{"formula": "gallium nitride", "sg": "#186", "case": "IDB* configuration of the (10-10) inversion domain boundary, periodic images 30 Å apart", "xc": "r²SCAN", "remark": "not checked against measurements", "calculated band gap without the fault [eV]": 2.367}